{"compound": "Na2LaSbTe2S2", "space_group": "#10", "method": "GGA-PBEsol", "mean atomic volume [Å3/atom]": 29}
{"compound": "Zr4C2TeSe", "space_group": "#187", "system": "(11-20) surface plane, 6.9 Å film", "method": "GGA-PBEsol", "specific surface energy [J m-2]": 2.0}
{"compound": "LaCe3In2Ge4", "space_group": "#38", "method": "GGA-PBEsol", "ρ [g cm⁻³]": 7.536, "average distance from each atom to its closest neighbor [Å]": 2.795, "a [Å]": 4.340, "b lattice parameter [Å]": 10.41, "c [Å]": 10.53, "average distance between La and its 15 nearest neighbours [Å]": 3.466}
{"compound": "ScNiP", "space_group": "#62", "method": "PET-OMat-S (machine-learned potential)", "mean atomic volume [Å3/atom]": 14}
{"compound": "Ta4RhCo", "space_group": "#124", "system": "substitutional Fe on the Co site, 1 in 4", "method": "r2SCAN+rVV10", "substitution energy E_sub [eV]": 0.6}
{"compound": "Mg3In", "space_group": "#194", "method": "r2SCAN+D4", "density of states within about 0.4 eV of the Fermi energy [states/eV per atom]": 0.397}
{"compound": "Cs3RbTe2Cl8Br4", "space_group": "#115", "method": "TM", "remark": "doubtful: it includes the strain energy of another functional's geometry", "formation enthalpy [eV/atom]": -1.4}
{"compound": "Sc2Cu3Ga", "space_group": "#166", "method": "optB88-vdW", "density of states within about 0.4 eV of the Fermi energy [states/eV per atom]": 0.866}